Computed values

## Sn3Pd2RuMg3 (space group P-62m), (10-10)-oriented surface, 13.1 Å thick
HISS results
calculated VBM–CBM gap: 0.0 eV

## UCsO3Cl (space group P2_1/m)
HSE06 results
calculated VBM–CBM gap: 3.8 eV

## Sr2Li3AgAl2Se8 (space group P2)
HSE06 results
calculated VBM–CBM gap: 0.5 eV

## AlBAs2 (space group P-4m2)
r2SCAN+D3(BJ)-ATM results
calculated VBM–CBM gap: 0.8 eV

## Rh3InNa4Se8 (space group R-3m)
TPSS results
calculated VBM–CBM gap: 0.5 eV

## CaCuBi (space group P4/nmm)
HSE12s results
calculated VBM–CBM gap: 0.0 eV

## ZrHfSeSTe2 (space group C2/m)
LDA results
calculated VBM–CBM gap: 0.0 eV

## Ni7PdAu6Al2 (space group C2)
r2SCAN results
calculated VBM–CBM gap: 0.0 eV